Formula; Space group; Case; Theory; Remark; Result
amorphous indium gallium oxide with an atomic In:Ga ratio of 2:1; -; "O atom (bonded to 3 In; 2.98 Å from the defect) at an O vacancy (charge +2; the missing O was bonded to 1 In and 2 Ga; nearest metals Ga at 2.1 Å, In at 2.4 Å, Ga at 2.6 Å, In at 3.3 Å and In at 3.3 Å)"; DFT-r2SCAN; "not checked against measurements; a learned potential made the glass; without the cell's charged background, about 0.2 eV higher per unit of positive charge; with the core hole its sign may differ"; "O 1s binding energy shift in the initial-state approximation, relative to the O mean in the pristine film 0.01 eV; O 1s binding energy shift without final-state effects, relative to the same atom in the absence of the defect 0.16 eV"
β-Si3N4; P63/m; interstitial Si, charge -1, spin 1/2, about Cs symmetry, nucleus: N with 3 Si at 1.74 to 1.76 Å, 3.07 Å from the atom with the most spin, mean of 2 alike; DFT-HSE06; -; "isotropic part of the nitrogen-14 hyperfine tensor 3.61 MHz; b(¹⁴N) in A∥ = a + 2b 0.88 MHz; ¹⁴N nuclear quadrupole coupling constant -2.42 MHz; asymmetry of the EFG tensor 0.03; atomic spin population (Voronoi partitioning) 0.023 electrons; PAW-sphere s spin population of the atom 0.001 electrons"
amorphous InGaZnO4; -; O atom (bonded to 1 In, 2 Ga and 1 Zn at 1.86 to 2.17 Å), defect-free, melt-quenched sample 8; r²SCAN with semicore states; "such values missed their lab check; a learned potential made the glass"; oxygen-17 quadrupolar coupling C_Q 2.71 MHz
zinc-blende SiGe; -; Pd on the Si site (PdSi), alloy with ordered site occupancy, spin-only moment 1 μ_B at charge state -1, 0 μ_B at charge state -2; HISS; the spin is unsure; "ΔQ (-1/-2) 3.34 amu^½ Å; largest atom displacement on changing charge state, -1/-2 0.21 Å"
gaseous AsS2⁺; -; singlet, rearranged, cation of: arsenic disulfide; ωB97X-D3(BJ); -; "As Hirshfeld charge 0.65 e; Hirshfeld charge on each S atom 0.17 e"
a-Ta2O5 with an OH site density of 4.7 sites/nm²; -; "tricarbonyl(trimethylenemethane)ruthenium adsorbed on a full inhibitor layer of acetylacetone (enol) (bound by Hacac + OH* → C5H7O2* + H2O; 3.1 per nm²), 1.27 nm² surface unit cell"; r²SCAN+rVV10; "not checked against measurements; one patch of a glass that a learned potential made; the slab has a lower form"; adsorption energy for molecular (undissociated) adsorption, negative if favorable -0.72 eV
gaseous (SiCl3)2O; -; name: hexachlorodisiloxane; ωB97M-V//ωB97X-D3(BJ); -; "Cl 3p component of the MO hosting the attached electron after geometry relaxation of the anion 39 %; Si 3s component of the MO hosting the attached electron after geometry relaxation of the anion 29 %; Si 3p component of the MO hosting the attached electron after geometry relaxation of the anion 24 %; r_rms of the extra electron's orbital in the relaxed anion 2.1 Å"
single gas-phase pair of neutral F and Ar atoms; -; lowest state found, referenced to the free atoms; scalar-relativistic LDA; not checked against measurements; "interaction energy at a separation of 0.35 Å 1055.5 eV; interaction energy at a separation of 0.4 Å 769.8 eV; interaction energy at a separation of 0.45 Å 582.0 eV; interaction energy at a separation of 0.5 Å 445.3 eV; interaction energy at a separation of 0.6 Å 251.2 eV; interaction energy at a separation of 0.7 Å 140.3 eV"
Al(Me-amd) adsorbed on Al/Co-terminated CoAl(110); -; Me-amd: N,N'-dimethylacetamidinate; rev-vdW-DF2; -; "Bader charge on the adsorbate (net) 0.97 e; ΔΦ (after minus before adsorption) at one adsorbate per 0.91 nm² -1.62 eV; highest unscaled harmonic adsorbate frequency ω_max 3054 cm⁻¹"
near-interface oxygen vacancy in a-Al2O3/a-In3GaZn2O8; -; a-In3GaZn2O8 side of interface 2, d = 0.6 Å; DFT-r2SCAN; "one site in one model; one charge is only metastable; the glass itself may hold the carrier; a lower structure may be missing; the same calculation in HSE06 missed its lab check"; "+2/+1 trap level above the valence band edge of amorphous In3GaZn2O8 1.79 eV; +2/0 trap level above the valence band edge of amorphous In3GaZn2O8 1.60 eV"
a-In–Ga–Zn–O with cation ratio In:Ga:Zn = 1:2:1; -; "O atom (bonded to 2 In and 1 Zn; 3.66 Å from the defect) at interstitial H (charge -1; as H on metal; nearest metals Zn at 1.6 Å, In at 2.2 Å, Ga at 2.2 Å, Ga at 3.3 Å and Zn at 3.6 Å)"; DFT-r2SCAN; "not checked against measurements; a learned potential made the glass; usually not the lowest form at this charge; includes a lasting rearrangement of the glass; without the cell's charged background, about 0.2 eV higher per unit of positive charge; with the core hole its sign may differ"; "O 1s binding energy shift in the initial-state approximation, relative to the O mean in the pristine film -0.35 eV; O 1s binding energy shift without final-state effects, relative to the same atom in the absence of the defect 0.04 eV"
Ru(0001) slab with H adatoms in threefold fcc sites at full monolayer coverage; -; "surface Ru atom (bonded to 3 H and 9 Ru, and to P of the adsorbate; 0.3 Å above the adsorbate-free surface's top heavy atom) beside intact adsorbed PH3, 0.99 nm⁻² coverage"; r²SCAN on r²SCAN+rVV10 geometries; -; "ground-state Bader charge of Ru 0.16 e; Bader charge on core-ionised Ru, counting the hole's positive charge -0.15 e"
AlAs; F-43m, #216; (110) antiphase boundary, after in-plane rigid-body translation from the ideal configuration; PBEsol on r²SCAN geometries; not checked against measurements; planar fault energy 852 mJ/m²
SiO2/Si(110); -; "Si atom (bonded to 2 O at 1.64 to 1.68 Å and 2 Si at 2.35 to 2.37 Å; 2.4 Å from the defect's centre; 0.9 Å into the Si from the interface) at a Si vacancy (charge 0; 1.0 Å into the Si from the interface) in a stack"; HSE06 ΔSCF; "atoms' shifts narrowly missed their lab check; one small model of the interface; atoms move off their sites; the frozen core made Si's shifts 12% too large in test molecules"; ΔEB(Si 2p) referenced to the mean EB inside the Si without the defect 1.68 eV
gaseous Sn(SiMe3)4; -; -; PBE0-D3(BJ); -; "d(Sn-Si), centre to ligand 2.567 Å; IAO charge on the central Sn -0.14 e; central-atom Sn charge from Bader charge analysis 0.00 e"
gaseous HfI(NMe2)3⁻; -; doublet, anion of: tris(dimethylamido)iodohafnium; ωB97X-D3(BJ); the ion is at best metastable; "Hf–I interatomic distance 2.902 Å; min. Hf-N distance (centre to ligand) 2.066 Å; longest Hf–N distance from the central atom to a ligand 2.101 Å; smallest I–Hf–N valence angle 94 degrees; largest iodine–hafnium–nitrogen bond angle 157 degrees; smallest ∠(N–Hf–N) 95 degrees"
free-standing rs-MgO(100) (bulk space group Fm-3m, thickness of 8 cation layers); -; under -2% biaxial strain, clean surfaces; r²SCAN+rVV10; not checked against measurements; "mean cation Bader charge QB in cation layer 1 from the surface, averaged over the upper and lower faces 1.67 e; mean cation Bader charge QB in cation layer 2 from the surface, averaged over the upper and lower faces 1.66 e; mean cation Bader charge QB in cation layer 3 from the surface, averaged over the upper and lower faces 1.66 e; mean cation Bader charge QB in cation layer 4 from the surface, averaged over the upper and lower faces 1.66 e"
4H-SiC(11-20) with an overlayer of SiO2; -; model's 64 Si atoms bonded to four C in the 4H-SiC in a stack; PBEsol on HSE06 geometries; "atoms' shifts narrowly missed their lab check; one small model of the interface; the frozen core made Si's shifts 12% too large in test molecules"; "mean initial-state Si 2p binding-energy shift (relative to the mean line inside the 4H-SiC) 0.00 eV; lowest initial-state Si 2p binding-energy shift (relative to the mean line inside the 4H-SiC) -0.14 eV; highest initial-state Si 2p binding-energy shift (relative to the mean line inside the 4H-SiC) 0.26 eV"
amorphous In-Ga-Zn oxide (In:Ga:Zn = 2:1:1); -; O atom (neighbours Zn at 1.97 Å (which has 4 O), In at 2.13 Å (5 O), In at 2.19 Å (5 O), In at 2.22 Å (5 O)), defect-free, quenched sample 1; r²SCAN ΔSCF; "not checked against measurements; a learned potential made the glass"; ΔEB(O 1s) with respect to the pristine-film O average 0.46 eV
α-quartz SiO2; P3221; interstitial N, charge -2, spin 1/2, about C1 symmetry, nucleus: Si with 4 O at 1.58 to 1.63 Å, 4.13 Å from the atom with the most spin; PBEsol on HSE06 geometries; "this charge is never the stable one; the isotropic part lacks core polarization"; "A_iso(²⁹Si) 1.01 MHz; anisotropic part b of the silicon-29 hyperfine interaction (where A∥ = a + 2b) -0.14 MHz"
monoclinic HfO2; -; N–Si complex (N_i–Si_Hf), charge 0, spin 1/2, about C1 symmetry, nucleus: Si with 4 O at 1.68 to 1.85 Å and 1 N at 1.87 Å, part of the defect, 1.87 Å from the atom with the most spin; r²SCAN on HSE06 geometries; this charge is never the stable one; atomic spin population (Voronoi partitioning) -0.005 electrons
bare Ir(111); -; "surface Ir atom (bonded to 9 Ir, and to In of the adsorbate; level with the adsorbate-free surface's top heavy atom; one of 3 alike) beside the adsorbed product of the step InMe3 → InMe2* + Me*, coverage 0.98 per nm²"; r²SCAN+rVV10; the product may have lower forms; "length of the shortest iridium–iridium bond 2.68 Å; longest Ir-Ir bond distance 2.75 Å; d(Ir–In_ads) 2.83 Å"
substitutional N on the O site in amorphous In-Ga-O (In:Ga = 1:5); -; on a threefold O site with Ga neighbors at 1.85, 1.90 and 1.91 Å in the pristine host, Fermi energy at the conduction band edge, with respect to ½N2 and ½O2; DFT-HSE06; "a learned potential made the glass; not checked against measurements, and a related check on crystals missed; one site in one model"; "formation energy in charge state +1 5.78 eV; formation energy in charge state -1 2.53 eV"
vacancy-compensated antipolar Pbca-Hf0.5Zr0.5O2 (6.25 cation% Gd, 3.12 cation% Ge, 1.56% of O sites vacant); -; zero external stress, random alloy modelled by one Zr15Hf14Gd2GeO63 SQS; DFT-r2SCAN; not checked against measurements; energy difference from the polar Pca2_1 phase, E − E(Pca2_1) -5.8 meV per formula unit
adsorbed Mo((CH3)3CN) fragment on the Si-terminated (110) facet of Mo5Si3; -; -; r²SCAN+rVV10//rev-vdW-DF2; the same calculation in rev-vdW-DF2 missed its lab check; ΔEf [Mo(s), CH4(g), NH3(g), H2(g) reference] 2.97 eV
the gas-phase reaction SiH3OH → SiHOH + H2; -; -; CCSD(T)//PBE0-D3(BJ); the same calculation in ωB97M-V missed its lab check on main-group barriers; activation enthalpy at 298 K (one step) 271.1 kJ/mol
an isolated pair of neutral Cu and Ga atoms; -; lowest electronic state found, relative to the separate atoms; scalar-relativistic r²SCAN; not checked against measurements; "interaction energy at a separation of 1.2 Å 35.08 eV; interaction energy at a separation of 1.3 Å 21.17 eV; interaction energy at a separation of 1.4 Å 12.59 eV; interaction energy at a separation of 1.5 Å 6.966 eV; interaction energy at a separation of 1.6 Å 3.367 eV; interaction energy at a separation of 1.8 Å -0.422 eV"
[Rh(OH)4(H2O)2]⁻(aq); -; oct., spin mult. 1; ωB97M-V/SMD//B3LYP-D4 with no outer waters; -; "orbital energy of the HOMO -8.604 eV; E_LUMO (possibly a diffuse state) 0.727 eV; solvation energy from a continuum solvent model -383.1 kJ/mol; electric dipole moment μ (centre-of-mass origin) 5.99 D"
parallel-plate capacitor of wurtzite-type AlN(0001) with both W(111) plates grounded; -; sharp-interface monodomain model, 8 cation planes, W (bcc, Im-3m) strained to the film's in-plane cell; TASK on r²SCAN+rVV10 geometries; "the same calculation in r2SCAN+rVV10 missed its lab check; includes any change in the interface's bonding"; change in electron barrier height on polarisation reversal (pointing away from the electrode minus towards it) 0.29 eV
AlN; -; vacancy–Mg complex (VN–MgAl), lowest-energy configuration for each charge state; DD-r²SCAN; not checked against measurements; "lowest of the three principal elastic dipole components, charge +2, Fermi level pinned to the VBM (positive = lattice dilation) 9.1 eV; middle of the three eigenvalues of the elastic dipole P, charge state q = +2, Fermi level pinned at the VBM, P > 0 for expansion 11.8 eV; P_max(q = +2, EF = E_VBM), largest eigenvalue of the elastic dipole tensor (positive = expansion) 22.8 eV"
S vacancy near the interface of amorphous SiO2 on single-layer MoS2; -; d = 1.5 Å from interface 1 into ML MoS2; HSE06+D3(BJ); "one site in one model; shallow levels aren't counted; includes a wider rearrangement of the stack; a broken-symmetry spin state"; "lowest-energy charge state when the Fermi level lies at the monolayer MoS2 valence-band edge 0.00 e; ground-state defect charge q with εF at the monolayer MoS2 conduction-band minimum -1 e"
a-In–Ga–Zn–O with cation ratio In:Ga:Zn = 2:1:3; -; "O atom (neighbours Ga at 1.86 Å (which has 4 O), Zn at 2.10 Å (4 O), Zn at 2.19 Å (4 O), In at 2.19 Å (5 O); 2.37 Å from the defect) at an O vacancy (charge 0; the missing O was bonded to 2 In, 1 Ga and 1 Zn; nearest metals In at 1.9 Å, In at 2.2 Å, Ga at 2.4 Å, Zn at 3.0 Å and Zn at 3.4 Å)"; r²SCAN ΔSCF; "not checked against measurements; a learned potential made the glass; includes a lasting rearrangement of the glass"; ΔEB(O 1s) with respect to the pristine-film O average 0.29 eV